Simulation summary

[r2SCAN with HSE06 band edges] MgHgZn₂S₄ (I4̄2m, tetragonal), La_Hg defect, in the growth that favours it most (remark: further charges may be stable): formation energy with Fermi level at valence band top (charge +1) = 0.25 eV, formation energy with Fermi level at valence band top (charge -1) = 5.44 eV
[r2SCAN with HSE06 band edges] CuGePS (R3m, rhombohedral), Va_Ge defect, in the growth that favours it most: formation energy with Fermi level at valence band top (charge 0) = 2.36 eV, formation energy with Fermi level at valence band top (charge -1) = 2.41 eV, formation energy with Fermi level at valence band top (charge -2) = 2.60 eV, formation energy with Fermi level at valence band top (charge -3) = 3.98 eV
[r2SCAN with HSE06 band edges] Bi₃InO₆ (R3̄, rhombohedral), Hᵢ defect, in the growth that favours it most: formation energy with Fermi level at valence band top (charge +1) = -1.24 eV, formation energy with Fermi level at valence band top (charge -1) = 3.79 eV
[r2SCAN+rVV10 with HSE06 band edges] SrIn₂P₂ (P6₃/mmc, hexagonal), Va_P defect, in the growth that favours it most: formation energy with Fermi level at valence band top (charge +1) = 1.71 eV, formation energy with Fermi level at valence band top (charge 0) = 1.91 eV, formation energy with Fermi level at valence band top (charge -1) = 2.32 eV, formation energy with Fermi level at valence band top (charge -2) = 3.19 eV, formation energy with Fermi level at valence band top (charge -3) = 4.27 eV
[r2SCAN with HSE06 band edges] CdZn4O5 (I-4m2), Cd vacancy, in the growth that favours it most (remark: further charges may be stable): formation energy with Fermi level at valence band top (charge +2) = 3.08 eV, formation energy with Fermi level at valence band top (charge 0) = 3.99 eV, formation energy with Fermi level at valence band top (charge -1) = 4.78 eV, formation energy with Fermi level at valence band top (charge -2) = 5.89 eV
[r2SCAN with HSE06 band edges] devitrite (Na₂Ca₃Si₆O₁₆), Va_Ca defect, site 2i at 0.47 0.62 0.62, in the growth that favours it most: formation energy with Fermi level at valence band top (charge +2) = 3.21 eV, formation energy with Fermi level at valence band top (charge +1) = 3.82 eV, formation energy with Fermi level at valence band top (charge 0) = 4.49 eV, formation energy with Fermi level at valence band top (charge -1) = 5.22 eV, formation energy with Fermi level at valence band top (charge -2) = 7.76 eV
[r2SCAN with HSE06 band edges] corundum (Al₂O₃), Si_O defect, in the growth that favours it most (remark: further charges may be stable): formation energy with Fermi level at valence band top (charge +2) = -0.53 eV, formation energy with Fermi level at valence band top (charge +1) = 4.29 eV, formation energy with Fermi level at valence band top (charge 0) = 9.35 eV, formation energy with Fermi level at valence band top (charge -1) = 14.97 eV, formation energy with Fermi level at valence band top (charge -2) = 21.76 eV
[r2SCAN+rVV10 with HSE06 band edges] Zn₂TeSe (P4̄m2, tetragonal), Li_Zn defect, in the growth that favours it most: formation energy with Fermi level at valence band top (charge 0) = 0.99 eV, formation energy with Fermi level at valence band top (charge -1) = 1.06 eV
[r2SCAN with HSE06 band edges] Ga₃AlP₄ (I4̄2m, tetragonal), Mg_Al defect, in the growth that favours it most: formation energy with Fermi level at valence band top (charge 0) = 1.60 eV, formation energy with Fermi level at valence band top (charge -1) = 1.67 eV
[r2SCAN with HSE06 band edges] Mg3Al14O24 (Cm), Si on Al's site, site 2a at 0.67 0 0.67, in the growth that favours it most: formation energy with Fermi level at valence band top (charge +1) = -3.27 eV, formation energy with Fermi level at valence band top (charge -1) = 7.77 eV
[r2SCAN with HSE06 band edges] Ba₂TiSnO₆ (Fm3̄m, cubic), Va_Ti defect, in the growth that favours it most: formation energy with Fermi level at valence band top (charge +4) = 3.15 eV, formation energy with Fermi level at valence band top (charge +1) = 5.32 eV, formation energy with Fermi level at valence band top (charge 0) = 6.55 eV, formation energy with Fermi level at valence band top (charge -1) = 8.14 eV, formation energy with Fermi level at valence band top (charge -2) = 10.23 eV, formation energy with Fermi level at valence band top (charge -4) = 12.26 eV
[r2SCAN with HSE06 band edges] ZnSeO3 (Pnma), Zn vacancy, in the growth that favours it most: formation energy with Fermi level at valence band top (charge +3) = 2.62 eV, formation energy with Fermi level at valence band top (charge +2) = 1.69 eV, formation energy with Fermi level at valence band top (charge +1) = 3.05 eV, formation energy with Fermi level at valence band top (charge 0) = 3.56 eV, formation energy with Fermi level at valence band top (charge -1) = 3.80 eV, formation energy with Fermi level at valence band top (charge -2) = 5.18 eV